Formula & Space group & System & Method & Remark & Result \\
\hline
amorphous In-Ga-Zn oxide (In:Ga:Zn = 1:1:2) & - & O atom (neighbours Zn at 1.95 Å (which has 3 O), Zn at 1.98 Å (3 O), In at 2.18 Å (6 O), In at 2.23 Å (5 O); 2.84 Å from the defect) at an O vacancy (charge +1; the missing O was bonded to 1 In, 1 Ga and 2 Zn; nearest metals Zn at 1.9 Å, Zn at 1.9 Å, In at 2.2 Å, Ga at 2.9 Å and Ga at 3.6 Å) & r2SCAN & a learned potential made the glass; it may ionize in a larger cell; this form is never the stable one in HSE06 & l = 0 component of the spin population in the atom's PAW augmentation sphere 0.007 electrons; spin-up minus spin-down p occupancy of the atom's PAW sphere 0.049 electrons \\
amorphous In$_2$O$_3$ & - & H atom (neighbours In at 1.82 Å (which has 4 O), In at 1.86 Å (5 O); nearest O at 2.43 and 2.60 Å) at interstitial H (charge -1; as H on metal; nearest metals In at 1.8 Å, In at 1.9 Å, In at 3.2 Å, In at 3.3 Å and In at 3.4 Å) & HSE06 on r²SCAN geometries & such values missed their lab check, which had only other elements; a learned potential made the glass; usually not the lowest form at this charge; includes a lasting rearrangement of the glass & C_Q (e²qQ/h) of ²H 0.086 MHz; electric-field-gradient (EFG) asymmetry η 0.09 \\
formation of the GaBr⁺/Br⁻ ion pair in electron collisions with free GaBr$_2$ molecules & - & - & B2GP-PLYP-D3(BJ)//ωB97X-D3(BJ) & not checked against measurements & 0 K thermochemical limit for the reaction 7.87 eV \\
N atom adsorbed on the amorphous Al$_2$O$_3$ surface at 7.2 OH/nm² & - & coverage 0.90 per nm² & r²SCAN+rVV10 & not checked against measurements; one small patch, and a learned potential made the glass; the surface is metastable, as it has a lower form; at best metastable, as a reacted form is lower in r2SCAN+rVV10; a bond of the surface opens & adsorption energy, negative when adsorption is favourable -0.99 eV; ΔE$_{ads}$ relative to ½ N$_2$(g) 3.80 eV \\
reaction Ru(tmm)(CO)3* + O* → Ru(CH2C(CH)CH2)(CO)3* + OH* on Ru(0001) precovered with 5.0 O per nm² & - & 1.59 nm² cell, tmm: trimethylenemethane & harmonic transition-state theory on optB88-vdW//rev-vdW-DF2 & the same calculation in rev-vdW-DF2 missed its lab check on clean surfaces' barriers; may be too fast, as any rise to the separated fragments isn't counted & common logarithm of the rate constant of the forward reaction in s⁻¹ per site, at 200 °C and unit coverages -1.8; common logarithm of the rate constant of the forward reaction in s⁻¹ per site, at 300 °C and unit coverages 0.7; common logarithm of the rate constant of the forward reaction in s⁻¹ per site, at 400 °C and unit coverages 2.5 \\
ZrReSi & P-62m & r2SCAN structure & r²SCAN + Boltzmann transport with a constant relaxation time & this method missed its lab check on Hall coefficients for a constant mean free path; so anisotropic that a polycrystal's value can lie far from the mean & ordinary Hall coefficient R$_0$ at 295 K in a weak field parallel to a (negative for electron-like carriers) 6.59 ×10⁻¹⁰ m³/C; R$_H$ (ordinary, B → 0, B ∥ c, T = 295 K, negative if electron-like) 28.6 ×10⁻¹⁰ m³/C; directional mean of the ordinary Hall coefficient for ω$_{cτ}$ ≪ 1 at 295 K (R$_H$ < 0 for electrons) 13.9 ×10⁻¹⁰ m³/C \\
amorphous InGaZnO4 (cooled at 3 K/ps) & - & Zn atom (bonded to 4 O; 3.51 Å from the defect) at an O vacancy holding one H (charge -1; as H on metal; the missing O was bonded to 2 In and 1 Zn; nearest metals Zn at 1.4 Å, Ga at 1.5 Å, In at 2.4 Å, Zn at 2.9 Å and Zn at 3.5 Å) & r2SCAN & such values missed their lab check; a learned potential made the glass; metals trap two of the electrons, and in HSE06 such forms are almost never as stable as charge +1 & ⁶⁷Zn quadrupolar coupling constant C_Q 32.9 MHz; electric-field-gradient (EFG) asymmetry η 0.46 \\
YTe3 & Cmcm & r2SCAN structure, axes a < c < b & PBEsol & without dispersion, so weakly bound layers or chains may lie too far apart & ρ₀λ product along a (constant mean free path approximation) 13.9 ×10⁻¹⁶ Ω m²; ρ₀λ product along b (constant mean free path approximation) 3350 ×10⁻¹⁶ Ω m²; ρλ along the c axis at constant λ 13.9 ×10⁻¹⁶ Ω m²; ρλ (constant λ, from direction-averaged σ) 20.9 ×10⁻¹⁶ Ω m² \\